Calculated properties

A (001)-oriented surface of TiS3 (space group No. 11) (terminated by 2 S over Ti) was studied in r2SCAN+rVV10, where its surface formation energy equals 0.18 J/m^2.

Within r2SCAN with HSE06 band edges, a F_O center in ordered Ga1.5Al0.5O3 (space group No. 148) (18f site at (0.01, 0.7, 0.12), most favorable growth conditions for the defect) is found to have an E_form (EF at midgap) of -0.34 eV.